We ran DFT-PBEsol on Ti3SnO8 (R-3) (remark: doubtful: the cell and its end members may not have kept one structure) and found that its mixing energy relative to SnO2 and TiO2 in the Pa-3 structure is 4.161 meV/atom.